DFT results

Q: What does PBEsol give for CrNiSb2 [P63/mmc, No. 194] (keeping the NiWSb2 lattice)?
A: The bulk modulus is 69 GPa.

Task: estimate the PBE0 result for P2S3 [P21/c, No. 14].
Answer: computed smallest direct gap 3.946 eV

Q: What does r2SCAN give for NiMoV2 [P4/mmm, No. 123] (pressure: 1.5 GPa)?
A: The density of states within about 0.2 eV of the Fermi level is 1.230 states/eV per atom.

Q: What does SevenNet-l3i5 (machine-learned potential) give for NbSb6O12 [R-3, No. 148]?
A: The shear modulus (Hill average) is 12.61 GPa, the Young's modulus (Hill average) is 32.03 GPa, the elastic constant C11 is 35.54 GPa, the elastic constant C12 is 18.01 GPa, the elastic constant C13 is 9.31 GPa and the elastic constant C33 is 68.36 GPa.

Q: What does PET-MAD-S 1.6 (machine-learned potential) give for ScB3N4 [P-43m, No. 215]?
A: The shear modulus (Hill average) is 90.67 GPa, the Young's modulus (Hill average) is 243.2 GPa, the elastic constant C11 is 399.9 GPa, the elastic constant C12 is 182.7 GPa, the elastic constant C44 is 80.37 GPa and the Poisson's ratio (Hill average) is 0.341.

Task: estimate the r2SCAN result for Ni3IrCa2P4 [P-4m2, No. 115] (pressure: 16 GPa).
Answer: change in volume -9.017 %

Task: estimate the AM05 result for CdCrRh2 [P4/mmm].
Answer: density of states within about 0.2 eV of the Fermi level 0.818 states/eV per atom and mean Fermi velocity 4.139 10⁵ m/s

Task: estimate the TM result for BaMgAu [P-62m] (-1.5% uniaxial strain along [11-20]) (remark: doubtful: the cells may differ in a second way, such as a distortion that only some of them made, so their differences needn't come from the stated change).
Answer: density of states within about 0.2 eV of the Fermi level 0.744 states/eV per atom